Computed values

Calculations on trigonal RbLiCdF<sub>6</sub> (P312) with r2SCAN meta-GGA (remark: doubtful: a missing or small moment may come from starting with too little spin, or none) yield a calculated band gap of 0.00 eV. With DFT (PBEsol), we obtain for cubic NbCoCuAl (F-43m) (remark: doubtful: the gap is so narrow that the bands may be crossed or inverted) a calculated band gap of 0.12 eV.